{"compound": "tetragonal Ir4RhNi", "space_group": "P4/mmm, no. 123", "method": "r²SCAN", "plasma frequency ω_p [eV]": 7.81, "RMS Fermi velocity [×10⁵ m/s]": 5.81, "product of resistivity and mean free path [×10⁻¹⁶ Ω m²]": 4.94, "lowest plasma frequency ω_p [eV]": 6.94, "maximum Drude plasma frequency [eV]": 8.21, "resistivity–mean free path product along the best axis [×10⁻¹⁶ Ω m²]": 4.47}
{"compound": "trigonal Ir2Ba5O9", "space_group": "P321, no. 150", "method": "r2SCAN + spin-orbit coupling", "valence-band spin splitting [meV]": 5, "valence-band linear Rashba/Dresselhaus spin-splitting coefficient [eV Å]": 0.05, "spin splitting of the conduction band [meV]": 3}
{"compound": "Sr2AcUS6", "space_group": "P21/c", "method": "r2SCAN+rVV10", "cell volume per atom [Å³ per atom]": 27.7}
{"compound": "trigonal Bi2Ni3", "space_group": "P-3m1, no. 164", "method": "r2SCAN+rVV10", "main component V_zz of the EFG tensor at Bi [×10²¹ V/m²]": 0.21, "EFG asymmetry parameter η at the Bi site": 0.00, "magnitude of the Bi quadrupole coupling constant [MHz]": 2.13, "highest pure quadrupole resonance frequency of bismuth [MHz]": 0.356}
{"compound": "tetragonal RhW2Ti2", "space_group": "I4/mmm, no. 139", "method": "r²SCAN", "CIELAB lightness L*": 82, "colour parameter a*": 0.00, "CIE b*": 3, "colour coordinate C* (CIELAB)": 3}
{"compound": "SrPd2Ga4", "space_group": "Pnma", "method": "r²SCAN", "cell volume per atom [Å³ per atom]": 19.1}
{"compound": "orthorhombic NbTa2Si6", "space_group": "C222, no. 21", "method": "r²SCAN", "average QTAIM atomic volume of Ta [Å^3]": 13.9, "average QTAIM atomic volume of Nb [Å^3]": 13.5, "average QTAIM atomic volume of Si [Å^3]": 14.8}
{"compound": "monoclinic V4TlO8", "space_group": "Cm, no. 8", "method": "HSE", "calculated lowest direct bandgap [eV]": 1.45, "calculated band gap with SOC [eV]": 1.42}
{"compound": "orthorhombic GaAu14Ag", "space_group": "Amm2, no. 38", "method": "r²SCAN", "cell volume per atom [Å³ per atom]": 17.4}
{"compound": "monoclinic Pu2SrRbI8", "space_group": "P2/m, no. 10", "method": "r2SCAN+U", "minimum Pu–I interatomic distance [Å]": 3.16, "minimum Sr–I interatomic distance [Å]": 3.26, "minimum Rb–I interatomic distance [Å]": 3.54}
{"compound": "rhombohedral Al2InAgSc4", "space_group": "R-3m, no. 166", "method": "r²SCAN", "remark": "metallic, and in good metals electrons carry most of the heat", "B/G": 2.36, "longitudinal sound velocity [km/s]": 5.23, "transverse sound velocity [km/s]": 2.72, "average sound speed v_avg [km/s]": 3.04, "θ_Debye [K]": 332, "κ_min [W/mK]": 0.80}
{"compound": "tetragonal GaZrRh2", "space_group": "I4/mmm, no. 139", "method": "r²SCAN", "Bader partial charge averaged over Rh sites [e]": -0.96, "Bader partial charge averaged over Zr sites [e]": 1.70, "Bader partial charge averaged over Ga sites [e]": 0.23}
{"compound": "monoclinic CrMgF4", "space_group": "C2/c, no. 15", "method": "r2SCAN+U", "stiffness coefficient c44 [GPa]": 35.4, "stiffness coefficient c55 [GPa]": 57.7, "stiffness coefficient c66 [GPa]": 23.9, "stiffness coefficient c15 [GPa]": -1.8, "stiffness coefficient c25 [GPa]": 4.2, "stiffness coefficient c35 [GPa]": 18.3}
{"compound": "monoclinic PuScI6", "space_group": "C2/m, no. 12", "method": "r2SCAN+rVV10 shifted to the HSE06 gap", "refractive index in the long-wavelength limit": 2.07, "optical permittivity ε_opt": 4.30, "refractive index n (λ = 589 nm)": 2.19, "long-wavelength Δn": 0.164, "optical anisotropy Δn (589 nm)": 0.249, "E_onset (direct absorption, α = 1/μm) [eV]": 2.75}
{"compound": "cubic MnCo5S8", "space_group": "F-43m, no. 216", "method": "r²SCAN", "ΔE_hull [meV/atom]": 9, "cohesive energy per atom [eV per atom]": 4.21, "volumetric mass density [g/cm3]": 4.63}
{"compound": "B8O", "space_group": "Pm", "method": "r²SCAN", "m_h at 18° to the (100) plane normal [m_0]": 0.36, "hole effective mass m_h* at 18° from [001] [m_0]": 0.72, "m_h* (∥ b) [m_0]": 0.73}
{"compound": "CsRuIO6", "space_group": "P312", "method": "r²SCAN", "magnetization M [μB per atom]": 0.22}
{"compound": "NpAl3", "space_group": "Pm-3m", "method": "r²SCAN", "interband part of Im ε(ω) at a photon energy of 0.5 eV": 91, "interband part of Im ε(ω) at a photon energy of 0.75 eV": 41, "interband part of Im ε(ω) at a photon energy of 1 eV": 25, "interband part of Im ε(ω) at a photon energy of 1.25 eV": 24, "interband part of Im ε(ω) at a photon energy of 1.5 eV": 22, "interband part of Im ε(ω) at a photon energy of 2 eV": 24}
{"compound": "trigonal Mo2AlTlO8", "space_group": "P-3m1, no. 164", "method": "r2SCAN shifted to the HSE06 gap", "refractive index in the long-wavelength limit": 1.94, "optical permittivity ε_opt": 3.76, "refractive index n (λ = 589 nm)": 1.99, "long-wavelength Δn": 0.036, "optical anisotropy Δn (589 nm)": 0.036, "V_d": 28}
{"compound": "Sc2MgHfRh4", "space_group": "R-3m", "method": "r²SCAN", "interband part of Im ε(ω) at a photon energy of 3 eV": 9.2, "interband part of Im ε(ω) at a photon energy of 5 eV": 14}
{"compound": "rhombohedral WRu2Ba4O12", "space_group": "R3m, no. 160", "method": "r²SCAN", "electron effective mass m_n* (density of states) [m_0]": 6.4, "N_C (300 K) [cm^-3]": 4.1e+20, "energy separation to the next conduction band of the same spin [eV]": 0.09, "energy of the opposite-spin conduction band minimum above the CBM [eV]": 0.53, "m_h [m_0]": 3.4, "valence-band density-of-states effective mass [m_0]": 4.3}
{"compound": "Fr2LiGdBr6", "space_group": "Fm-3m", "method": "r2SCAN+rVV10", "formation energy [eV per atom]": -2.06}
{"compound": "triclinic Mn3Se2S2", "space_group": "P-1, no. 2", "method": "r²SCAN", "stiffness coefficient c45 [GPa]": -1.5, "stiffness coefficient c46 [GPa]": 5.4, "stiffness coefficient c56 [GPa]": 0.2}
{"compound": "rhombohedral Mg2Y3Sb3O14", "space_group": "R-3m, no. 166", "method": "r²SCAN", "average QTAIM atomic volume of Y [Å^3]": 12.5, "average QTAIM atomic volume of Mg [Å^3]": 5.1, "average QTAIM atomic volume of Sb [Å^3]": 8.8, "average QTAIM atomic volume of O [Å^3]": 13.8}